{"compound": "SiH₂Cl₂ on tetragonal WSi₂(112), Si-terminated, precovered with CH₃ (4.8 nm⁻²)", "system": "surface cell area 1.24 nm²", "method": "rev-vdW-DF2", "Cl–Si bond distance in the adsorbate [Å]": 2.06, "longest Si–H bond in the adsorbed species [Å]": 1.49}
{"compound": "SiCl₄ adsorbed on Br-precovered (7.4 nm⁻²) Si-terminated Mo₃Si(110)", "system": "surface cell area 1.35 nm²", "method": "rev-vdW-DF2", "Cl–Si bond distance in the adsorbate [Å]": 2.04}